4H-silicon carbide in P6₃mc, B-on-C substitution neighboring an As-on-Si substitution, 4H polytype, charge +1, spin 1/2, on the quasi-cubic site of C and the quasi-cubic site of Si, about C1 symmetry, nucleus: Si with 3 C at 1.87 to 1.90 Å and 1 B at 2.00 Å, 2.0 Å from the atom with the most spin; DD-PBE0 on HSE06 geometries (remark: probably depends on the cell's size; the isotropic part lacks core polarization); ²⁹Si a_iso -1.60 MHz; A_dip(²⁹Si) (A∥ = A_iso + 2A_dip) -13.9 MHz